WC run on tetragonal ordered Cd₀.₅Zn₀.₅O (space group P4̄m2), [110], [001] shear strain component = +4.5% finished: lowest optical phonon at the zone centre (negative if imaginary) = 82.58 cm⁻¹
HSE run on trigonal TiSSe (space group P3m1), in the unit cell of ZrSSe finished: computed band gap = 0.9 eV
BLYP run on Sc2V2CoCu (space group P4/mmm) finished: density of states within about 0.2 eV of the Fermi level = 0.795 states/eV per atom, spin polarisation near the Fermi level = 1.88 %, largest spin moment on one atom = 0.591 μB
SevenNet-l3i5 (machine-learned potential) run on Bi3Sb5 (space group Cm), Cm order with 58% unlike pairs (remark: without LO-TO splitting) finished: top optical phonon = 142 cm-1
GGA-PBE run on rock-salt sodium bromide (space group Fm3̄m), +3% uniaxial strain parallel to [001] finished: lowest optical phonon at the zone centre (negative if imaginary) = 88.70 cm⁻¹, mean electronic relative permittivity = 2.813, long-wavelength refractive index (mean over directions) = 1.677, birefringence (extraordinary less ordinary index) = 0.003; vs measured: unstrained NaBr (Fm-3m): electronic permittivity 2.6 (table mostly at 300 K); unstrained NaBr (NaCl type, Fm-3m): refractive index 1.641 (at 589 nm, 291 K)
GW (G0W0 from PBE) run on 2H-aluminum nitride finished: computed band gap = 5.7 eV; vs measured: band gap 6.2 eV (2H, direct)
GGA-PBE run on orthorhombic ZrVMn (space group Imma) finished: density of states within about 0.2 eV of the Fermi level = 0.849 states/eV per atom
revPBE run on SnAl2SiO6 (space group P-6m2), at 3 GPa finished: density of states within about 0.2 eV of the Fermi level = 0.214 states/eV per atom